First-principles data

With r²SCAN+rVV10, we obtain for AlAgTe2 (P-4m2, #115) an energy above competing phases of 30 meV/atom.
Calculations on TiMnBi2O6 (P1, #1) with r²SCAN+U (remark: with spin-orbit coupling) yield an energy above competing phases of 32 meV/atom.
Calculations on Sr6La2Al4O15 (Cc) with HSE06 yield an energy above competing phases of 28 meV/atom.
With r2SCAN, we obtain for Bi3La19Sr5S29 (P1, #1) an energy above competing phases of 40 meV/atom.
Calculations on Bi4BaCs3O12 (Im-3m, #229) with r²SCAN+rVV10 yield an energy above competing phases of 26 meV/atom and a states at Fermi level of 0.06 per eV per atom.
Calculations on BiCs3Te3 (C2/c, #15) with r²SCAN+rVV10 (remark: with spin-orbit coupling) yield an energy above competing phases of 33 meV/atom.
With r2SCAN, we obtain for Be4Ba3Si4B4O21 (Pmn21, #31) an energy above competing phases of 17 meV/atom.
With r2SCAN, we obtain for BiSnPtIr2Hf2ScTe (Imm2, #44) (remark: with spin-orbit coupling) an energy above competing phases of 96 meV/atom.
Calculations on Ni19Li2Si6O32 (C2/m, #12) with r2SCAN yield an energy above competing phases of 13 meV/atom.
Calculations on Ir7Sc4As6 (Im-3m, #229) with r2SCAN (remark: with spin-orbit coupling) yield an energy above competing phases of 60 meV/atom.
Calculations on CuPd4O5 (Ama2) with r²SCAN+U yield an energy above competing phases of 4 meV/atom.
Calculations on Mn3V3Si2 (R32, #155) with r2SCAN yield an energy above competing phases of 33 meV/atom and a states at Fermi level of 0.65 per eV per atom.